Mo2N (I41/amd) by r²SCAN => N(E) within ~0.2 eV of E_F 0.658 states/eV per atom
RuIrSi₄ (P4/mmm) by GGA-PBEsol => N(E) within ~0.2 eV of E_F 0.547 states/eV per atom